| crystal | case | functional | remark | result |
|---|---|---|---|---|
| BH3/Ir(111) with 1.9 acac nm⁻² preadsorbed | 1.61 nm² cell, acac: acetylacetonate | RPBE//rev-vdW-DF2 | the same calculation in rev-vdW-DF2 missed its lab check on clean surfaces | adsorption energy (negative if bound) -1.88 eV |
| Ta(NtBu)(NEt2)3 adsorbed on fluorinated rutile SnO2(110), with 4.7 terminal F and 4.7 bridging F per nm² | coverage 0.58 per nm², intact | r2SCAN+rVV10 | not checked against measurements; the gap nearly closes, so it's sensitive to the cell and method; depends on the slab's thickness | adsorption energy (negative if bound) -2.55 eV |
| N2H4 adsorbed on Si(111), with one Cl on each top Si atom | coverage 0.87 per nm², intact | ωB97M-V//r2SCAN+rVV10 | not checked against measurements | adsorption energy (negative if bound) -0.21 eV |
| O2 adsorbed on GaN(10-10) with one NH2 on each top Ga and one H on each top N | coverage 1.01 per nm², intact | RPBE-D3//r2SCAN+rVV10 | not checked against measurements | adsorption energy (negative if bound) -0.12 eV |
| TiI4 adsorbed on the Al-terminated (110) face of Al3Ti after preadsorption of 7.1 CH3 species per nm² | 1.4 nm² cell | rev-vdW-DF2 | this method missed its lab check on clean surfaces; the layer has a lower arrangement that the search missed; the search may have missed a lower arrangement of the layer; the layer is metastable | adsorption energy (negative if bound) -0.44 eV |
| Al(CH3)2Cl* on acac-precovered NiAl(110) (mixed Al–Ni termination, 2.4 acac ligands/nm²) | 1.64 nm² cell, acac: acetylacetonate | rev-vdW-DF2 | this method missed its lab check on clean surfaces | adsorption energy (negative if bound) -1.09 eV |
| Ta(NMe2)5 adsorbed on a free monolayer of WS2 | coverage 0.72 per nm², intact | ωB97M-V//r2SCAN+rVV10 | not checked against measurements | adsorption energy (negative if bound) -0.96 eV |
| SiCl3N(CH3)2 adsorbed on the NiSi (010) facet terminated by nickel and silicon (b axis shortest, c axis longest) | - | optB88-vdW//rev-vdW-DF2 | the same calculation in rev-vdW-DF2 missed its lab check | adsorption energy (negative if bound) -0.81 eV; formation energy (against CH4(g), NH3(g), SiH4(g), HCl(g) and H2(g)) -2.02 eV |
| RuCl2(CO)3 adsorbed on Ru(0001) precovered with 3.9 CH3 per nm² | 1.02 nm² cell | RPBE//rev-vdW-DF2 | the same calculation in rev-vdW-DF2 missed its lab check on clean surfaces; it may split as it lands | adsorption energy (negative if bound) -1.95 eV |
| ethanol on bare GaP(110) | coverage 0.80 per nm², intact | ωB97M-V//r2SCAN+rVV10 | the same calculation in r2SCAN+rVV10 missed its lab check | adsorption energy (negative if bound) -1.21 eV |
| Sn(NMe2)4 adsorbed on hydroxylated β-Ga2O3(010), with 5.8 terminal OH and 5.8 bridging OH per nm² | coverage 0.73 per nm², intact | ωB97M-V//r2SCAN+rVV10 | not checked against measurements | adsorption energy (negative if bound) -1.54 eV |
| acetylacetone (enol) adsorbed on hydroxylated MgO(111), with 13.1 bridging OH per nm² | coverage 1.09 per nm², intact | r2SCAN+rVV10 | not checked against measurements; at best metastable, as a reacted form is lower in r2SCAN+rVV10 | adsorption energy (negative if bound) -0.62 eV |